Simulation summary

| formula | system | method | remark | result |
|---|---|---|---|---|
| (101)-oriented α-cristobalite SiO₂ with a single-silanol surface concentration of 4.9 × 10¹⁴ cm⁻² | Si atom (in a molecule with no bond to the surface; bonded to N and 3 C) of intact adsorbed SiMe3(NMe2), coverage 0.61 per nm² | r2SCAN+rVV10 | - | bond length Si-N 1.78 Å; shortest bond length Si-C 1.86 Å; longest bond length Si-C 1.87 Å; height above the adsorbate-free surface's top heavy atom 2.3 Å |
| (0001)-oriented β-Si₃N₄ with surface concentrations of 6.0 × 10¹⁴ NH₂/cm² and 6.0 × 10¹⁴ NH/cm² | Si atom (in Cl2H2NSi; bonded to N and 2 Cl, and to N of the surface) of the adsorbed product of the step N-SiCl3* + NH3 → N-SiCl2(NH2)* + HCl (earlier: SiCl4 binds at N-H and loses Cl as HCl), coverage 0.67 per nm² | r2SCAN+rVV10 | the product may have lower forms | bond length Si-N 1.69 Å; shortest bond length Si-Cl 2.07 Å; longest bond length Si-Cl 2.08 Å; bond length Si-N (to the surface) 1.68 Å; height above the adsorbate-free surface's top heavy atom 1.6 Å |
| Ru(0001)-(2×2) with 0.25 ML of O in hcp sites | Si atom (in C6H18N3Si; bonded to 3 N, and to O of the surface) of reacted SiH(NMe2)3 (split into C6H18N3Si (on O) and H (on Ru)), coverage 0.99 per nm² | r2SCAN+rVV10 | other products may be lower | bond length Si-N 1.71 Å; bond length Si-O (to the surface) 1.67 Å; height above the adsorbate-free surface's top heavy atom 1.9 Å |